According to rev-vdW-DF2, adsorbed HCO on Ru(10-11) has a shortest C–Ru bond length between adsorbate and surface of 2.08 Å, a shortest O–Ru bond length between adsorbate and surface of 2.09 Å, a length of the C–H bond in the adsorbed state of 1.11 Å and a length of the C–O bond in the adsorbed state of 1.38 Å.